{"formula": "tetragonal BaTiO3", "sg": "P4mm", "case": "-1.2% biaxial strain in the (110) plane", "xc": "GW (G0W0@PBEsol)", "calculated minimum direct band gap [eV]": 3.854, "experimental value": "unstrained BaTiO3 (tetragonal, P4mm): smallest direct gap = 3.13 eV (single crystal, 298 K, from k^2 extrapolation, optical absorption edge)"}
{"formula": "NiCuAl2", "sg": "P2/m", "xc": "DFT (PBE)", "remark": "doubtful: it includes the strain energy of another functional's geometry", "ΔE_f [eV atom⁻¹]": -0.26}
{"formula": "ScNbCS", "sg": "R3m", "case": "-1.6% uniaxial strain parallel to [0001]", "xc": "DFT (PBE)", "N(E) within ~0.2 eV of E_F [states/eV per atom]": 0.299, "avg. Fermi velocity v_F [10⁵ m/s]": 3.260}
{"formula": "Na₂TaNbO₆", "sg": "P4/mmm", "xc": "DFT (PBEsol)", "ρ_calc [g/cm^3]": 5.620, "average distance from each atom to its closest neighbor [Å]": 2.132, "lattice parameter a [Å]": 3.946, "lattice parameter c [Å]": 7.892, "⟨d_NN⟩ (Na site, 12-fold coordination) [Å]": 2.790}
{"formula": "Ni₃Ag₂CuSn₂", "sg": "Pm", "case": "+0.5% equibiaxial strain in (010)", "xc": "DFT (PBEsol)", "lattice parameter a [Å]": 5.355, "unit cell dimension b [Å]": 4.270, "lattice parameter c [Å]": 5.427, "ρ_calc [g/cm^3]": 9.887, "average distance from each atom to its closest neighbor [Å]": 2.574, "shortest Cu–neighbor distance in the first coordination shell [Å]": 2.580}
{"formula": "In₃GaTe₄", "sg": "Cm", "xc": "PET-OMAD-S+D3(BJ) (machine-learned potential)", "volume per atom [Å3/atom]": 31.5}
{"formula": "CoNiO₂", "sg": "R3̄m", "xc": "RPBE", "calculated bandgap [eV]": 0.00}
{"formula": "BaZnPF", "sg": "P4/nmm", "xc": "GW (G0W0@PBEsol)", "calculated minimum direct band gap [eV]": 1.186}
{"formula": "MgCo₆Ge₃Si₃", "sg": "P6̄m2", "case": "at 6 gigapascals", "xc": "DFT (PBE)", "ΔV/V [%]": -3.168}
{"formula": "SnGeSi₄N₈", "sg": "Pm", "case": "+1% equibiaxial strain in (001)", "xc": "GFN1-xTB (tight binding)", "volume per atom [Å3/atom]": 12.0}
{"formula": "In₂B₂AlP₅", "sg": "Cm", "xc": "SevenNet-l3i5 (machine-learned potential)", "lowest optical-branch frequency at the BZ center (negative for an imaginary mode) [cm⁻¹]": 39.14}
{"formula": "PtMnSb", "sg": "I4̄m2", "xc": "MACE-MPA-0 (machine-learned potential)", "remark": "not the ground state; doubtful", "ΔE_f [eV atom⁻¹]": -0.42}
{"formula": "MnZrO₃", "sg": "R3̄", "xc": "DFT (r2SCAN)", "calculated bandgap [eV]": 2.91}
{"formula": "InGa2AlP4", "sg": "Cm", "case": "at 1.5 GPa", "xc": "LAK", "calculated minimum direct band gap [eV]": 2.274}
{"formula": "CaGa₂Sb₂", "sg": "R3̄m", "xc": "DFT (PBEsol)", "N(E) within ~0.2 eV of E_F [states/eV per atom]": 0.075}
{"formula": "Ru₄Ni₄Ge₃Si₅", "sg": "Pm", "xc": "DFT (PBEsol)", "N(E) within ~0.4 eV of E_F [states/eV per atom]": 0.333}
{"formula": "CoPdNi₂Ge₄", "sg": "Pm", "case": "fixed PtPdNi₂Ge₄ cell", "xc": "DFT (LDA)", "average distance from each atom to its closest neighbor [Å]": 2.374, "⟨d_NN⟩ (Co site, 10-fold coordination) [Å]": 2.597}
{"formula": "LaFe₂", "sg": "Fd3̄m", "case": "ferromagnetic", "xc": "DFT (r2SCAN)", "N(E) within ~0.2 eV of E_F [states/eV per atom]": 0.935, "spin polarization near the Fermi level [%]": -55.07, "maximum spin magnetic moment on a single atom [μ_B]": 2.432}
{"formula": "SiO₂", "sg": "C2", "case": "sheared by +2.4% between the [100] and [010] axes", "xc": "DFT (PBEsol)", "average distance from each atom to its closest neighbor [Å]": 1.622, "shortest O–neighbor distance in the first coordination shell [Å]": 1.611, "maximum first-shell bond length around oxygen [Å]": 1.645}
{"formula": "Co7Zn5B3", "sg": "Pmma", "xc": "DFT (PBE)", "magnetic moment per atom [μ_B/atom]": 0.00}
{"formula": "S", "sg": "Pbam", "xc": "DFT (LDA)", "calculated bandgap [eV]": 0.00, "experimental value": "S (Fddd): band gap = 2.5 eV"}
{"formula": "PbHgSe₂", "sg": "R3m", "xc": "PBE+D3(BJ)", "calculated minimum direct band gap [eV]": 0.745}
{"formula": "Ni", "sg": "Cmcm", "xc": "WC", "magnetic moment per atom [μ_B/atom]": 0.63, "experimental value": "Ni (fcc, Fm-3m): saturation moment per atom = 0.61 μB (0 K)"}
{"formula": "VSi₄C₅", "sg": "Imm2", "xc": "MACE-MPA-0 (machine-learned potential)", "volume per atom [Å3/atom]": 10.8}